First-principles data

Task: estimate the DFT-r2SCAN result for ScAu2Zn2 (space group P21/m) (remark: elastically unstable).
Answer: elastic constant (C11) 182 GPa, elastic constant (C12) 87.0 GPa, elastic constant (C13) 103 GPa, elastic constant (C22) 135 GPa, elastic constant (C23) 88.3 GPa and elastic constant (C33) 158 GPa

Q: What does DFT-r2SCAN give for ScRu<sub>5</sub>Ga<sub>4</sub> (space group P4/mmm, tetragonal)?
A: The elastic constant (C11) is 304 GPa, the elastic constant (C12) is 147 GPa, the elastic constant (C13) is 156 GPa, the elastic constant (C33) is 297 GPa, the elastic constant (C44) is 95.7 GPa and the elastic constant (C66) is 108 GPa.

Task: estimate the r2SCAN+U result for Bi2V3(PO4)6 (space group P1).
Answer: elastic constant (C45) -1.0 GPa, elastic constant (C46) 1.4 GPa and elastic constant (C56) 4.7 GPa

Task: estimate the DFT-r2SCAN result for mu-Nb<sub>6</sub>Co<sub>7</sub>.
Answer: elastic constant (C11) 329 GPa, elastic constant (C12) 140 GPa, elastic constant (C13) 136 GPa, elastic constant (C33) 314 GPa, elastic constant (C44) 62.7 GPa and elastic constant (C14) 6.1 GPa

Q: What does DFT-r2SCAN give for Pt<sub>3</sub>Cu<sub>3</sub>Al<sub>2</sub> (space group Pmmm, orthorhombic)?
A: The elastic constant (C44) is 97.3 GPa, the elastic constant (C55) is 96.4 GPa and the elastic constant (C66) is 116 GPa.

Q: What does DFT-r2SCAN give for Ta<sub>2</sub>NbW<sub>8</sub> (space group C2/m, monoclinic)?
A: The elastic constant (C44) is 111 GPa, the elastic constant (C55) is 117 GPa, the elastic constant (C66) is 114 GPa, the elastic constant (C15) is -9.9 GPa, the elastic constant (C25) is 0.0 GPa and the elastic constant (C35) is 14.3 GPa.

Task: estimate the DFT-r2SCAN result for Ca<sub>2</sub>Zn<sub>3</sub>InAl<sub>4</sub> (space group P-4m2, tetragonal).
Answer: elastic constant (C11) 114 GPa, elastic constant (C12) 28.3 GPa, elastic constant (C13) 42.3 GPa, elastic constant (C33) 117 GPa, elastic constant (C44) 46.1 GPa and elastic constant (C66) 40.1 GPa

Task: estimate the DFT-r2SCAN result for La2Pt2Au3 (space group C2/m).
Answer: elastic constant (C11) 135 GPa, elastic constant (C12) 87.2 GPa, elastic constant (C13) 94.4 GPa, elastic constant (C22) 134 GPa, elastic constant (C23) 96.7 GPa and elastic constant (C33) 133 GPa